| formula | space group | theory | time between a hot electron's emissions of polar phonons [fs] | cooling rate of a hot electron by polar phonons [eV/ps] | mass of a hot electron [mₑ] | difference 1/ε∞ − 1/ε0 behind the cooling |
|---|---|---|---|---|---|---|
| As2TeO8 | P21/c | r2SCAN+rVV10 | 4.4 | 18.228 | 0.534 | 0.1425 |